DFT results

| formula | symmetry | theory | result |
|---|---|---|---|
| RbGeF3 | R3c | DFT-PBEsol | mass density 3.61 g/cm3 |
| Zr2AgH2 | I4/mmm | rev-vdW-DF2 | mass density 7.22 g/cm3; formation energy ΔEcp relative to the most competing phases 80 meV/atom; density of states at the Fermi energy 0.68 per eV per atom |